Simulation summary

Ti3NiIr2InAl2 in Amm2 by r2SCAN -> bulk modulus K 176 GPa
YRu2Zn2B in P4/mmm by r2SCAN -> volume per atom 15.4 Å³ per atom
CsTiSe2S in P-1 by r2SCAN+rVV10 -> E_f -1.38 eV/atom
C12H8N2O4Se in C2/c by r2SCAN+rVV10 -> volume per atom 10.3 Å³ per atom
Zr4Ta3 in I4/mmm by r2SCAN -> density of states at the Fermi level 1.42 per eV per atom
CaSnF4 in P4/mmm by r2SCAN -> density-of-states mass of conduction electrons 0.66 m₀, effective density of states in the conduction band at 300 K 1.4e+19 per cm³, E_CB2 − E_CB1 2.46 eV, hole mass 3.2 m₀, hole DOS effective mass 4.3 m₀, 300 K effective density of valence-band states N_V 2.3e+20 per cm³
Ta2Fe3Rh in P63/mmc by r2SCAN -> ratio of absorption cross-section to particle volume for a small sphere suspended in water at wavelengths of 400 to 700 nm 12 μm²/μm³, ratio of absorption cross-section to particle volume for a small sphere suspended in water at wavelengths of 700 to 1350 nm 3.7 μm²/μm³
Pt(HF2)F4 in C2/m by r2SCAN+rVV10 -> density-of-states mass of conduction electrons 36 m₀, effective density of states in the conduction band at 300 K 5.4e+21 per cm³, energy difference from the first conduction band to the next with the same spin 1.90 eV, hole mass 7.8 m₀, hole DOS effective mass 6.5 m₀, 300 K effective density of valence-band states N_V 4.1e+20 per cm³